Simulation summary

With PBEsol+DMFT, we obtain for KCoCl3(10-10) surface (space group P6_3/mmc) (thickness t = 11.8 Å) a highest long-lived on-site d-electron moment in the paramagnetic (PM) phase of 2.884 μ_B and a maximum equal-time d-shell moment of 2.905 μ_B.

Calculations on La2FeCo3As2N2 (space group Cm) with PBEsol+DMFT yield a highest long-lived on-site d-electron moment in the paramagnetic (PM) phase of 0.970 μ_B, a maximum equal-time d-shell moment of 2.024 μ_B and a quasiparticle mass renormalisation of 1.745.

With PBEsol+DMFT, we obtain for Sb substituting for Si in Nb4SiC2 (space group Cmcm) (1 in 6) a highest long-lived on-site d-electron moment in the paramagnetic (PM) phase of 0.086 μ_B and a maximum equal-time d-shell moment of 1.693 μ_B.

With PBEsol+DMFT, we obtain for palladium substituting for indium (4-fold site) in InTe-I (site fraction 1/16) a highest long-lived on-site d-electron moment in the paramagnetic (PM) phase of 0.062 μ_B and a maximum equal-time d-shell moment of 0.499 μ_B.